Ti-for-Ru substitution at the CSL interface of RuAl(110) and 3C-SiC(111) (Si-terminated), Γ = 1/1.64 atoms/nm², 13:20 interface supercell, twisted by 16.1°, SiC lattice strained 0.8% and -1.3% by DFT-PBEsol (remark: not checked against measurements; an idealized interface, with no sites tried inside the SiC) -> segregation energy at the most stable site, relative to a substitutional site in bulk RuAl (negative = favorable segregation) -0.56 eV
Cu substituting for Al at the Σ7 (321)[-111] symmetric tilt grain boundary in CsCl-type RuAl, substituting on the most compressed Al site, one solute atom per 1.00 nm² by DFT (r2SCAN) (remark: not checked against measurements) -> solute segregation energy, referenced to a substitutional site in bulk RuAl (negative values favour segregation) -0.26 eV
Si substituting for Ru at the coincidence interface of RuAl(110) with O-terminated α-quartz SiO2(0001), one solute atom per 1.26 nm², matched at 10:6 surface cells, rotated by 0°, SiO2 strained by 1.1% and -1% by RPBE (remark: not checked against measurements; an idealized interface, with no sites tried inside the SiO2; the partner has distorted; the host has moments that may be an artifact; the interface was relaxed in a higher electronic state) -> segregation energy at the most stable site, relative to a substitutional site in bulk RuAl (negative = favorable segregation) -2.73 eV
P substituting for Ru at the coincidence interface of RuAl(110) with Ta-terminated WC-type TaN(0001), substituting on the most compressed Ru site, one solute atom per 1.51 nm², matched at 6:10 surface cells, rotated by 24.7°, TaN strained by 1.6% and -0.5% by DFT (r2SCAN) (remark: not checked against measurements; an idealized interface, with no sites tried inside the TaN; a lower, rearranged form isn't counted) -> solute segregation energy, referenced to a substitutional site in bulk RuAl (negative values favour segregation) 0.27 eV
Ni substituting for Al at the coincidence interface of RuAl(110) with Ti-terminated TiN(111), substituting on the most compressed Al site, one solute atom per 1.64 nm², matched at 13:21 surface cells, rotated by 11.3°, TiN strained by 1.7% and -1.2% by DFT (r2SCAN) (remark: not checked against measurements; an idealized interface, with no sites tried inside the TiN) -> solute segregation energy, referenced to a substitutional site in bulk RuAl (negative values favour segregation) -0.05 eV